Formula, Symmetry, Method, Shortest Ta–X distance (X in the first shell) [Å], d_max from Ta to its first coordination shell [Å]
monoclinic HfTa2Nb4N7, Cm, DFT (PBE), 2.118, 2.259
monoclinic Ta3V3B8, Cm, r2SCAN meta-GGA, 2.321, 2.441
monoclinic Nb4TaVC2N4, Cm, r2SCAN meta-GGA, 2.202, 2.222
monoclinic TaRuO4, P2_1/c, DFT (PBEsol), 2.011, 2.019
monoclinic Ta3V, P2/m, DFT (PBEsol), 2.746, 3.324
Ta5NbN3, Cm, r2SCAN meta-GGA, 2.142, 2.166
monoclinic Ta3NbO10, Pm, DFT (PBEsol), 1.879, 2.202
monoclinic Ta2W2Mo3, C2/m, r2SCAN meta-GGA, 2.744, 2.791
monoclinic Ta2NbN3, Cm, DFT (PBEsol), 2.208, 2.220
Ta3VO10, Pm, DFT-LDA, 1.865, 2.222
monoclinic TaTi3Si3Ge, Pm, DFT (PBEsol), 2.576, 2.944
monoclinic Y2TaNbO8, C2, r2SCAN meta-GGA, 1.870, 1.938